Simulation summary

- B at the Σ19 (116)[1-10] symmetric tilt grain boundary in bcc W, area per solute atom of 0.62 nm²: RPBE (remark: the same calculation in r2SCAN missed its lab check) minimum segregation energy over all sites, relative to an interstitial site in bulk W (negative if bound) -3.70 eV